DFT-PBEsol run on AlIn₂P₃ (space group P3m1), lattice fixed to that of In₂AlAs₃ finished: hole mass (harmonic mean over directions) = 0.128 m_e, shear modulus (Hill average) = 33.83 GPa, Young's modulus (Hill average) = 80.32 GPa, elastic constant C11 = 92.44 GPa, elastic constant C12 = 20.83 GPa
DFT-PBEsol run on K₂O₆TaV (space group Amm2) (remark: doubtful) finished: hole mass (harmonic mean over directions) = 1.641 m_e
DFT-PBE run on Cu2CaSnSe4 (space group I-42m) (remark: doubtful) finished: hole mass (harmonic mean over directions) = 0.765 m_e
DFT-r2SCAN run on InN₂Sc (space group P4/mmm) (remark: doubtful) finished: hole mass (harmonic mean over directions) = 0.534 m_e
DFT-PBEsol run on Y4Sc2InGaN8 (space group Cm), -3.6% biaxial strain in the (001) plane, other dimensions held finished: hole mass (harmonic mean over directions) = 0.647 m_e, energy relative to the unstrained cell = 50.48 meV/atom, mean in-plane stress, positive in tension = -18.78 GPa
PBE+D3(BJ) run on Mo₃S₄Se₄W (space group Pm), ε_biax = -1% in the (001) plane finished: hole mass (harmonic mean over directions) = 0.915 m_e, energy relative to the unstrained cell = 3.148 meV/atom, mean in-plane stress, positive in tension = -2.601 GPa
DFT-PBE run on CdMgO₄Sn₂ (space group Pm) finished: hole mass (harmonic mean over directions) = 1.867 m_e
DFT-PBEsol run on Br₂OSr₂ (space group Cmmm) (remark: doubtful) finished: hole mass (harmonic mean over directions) = 1.338 m_e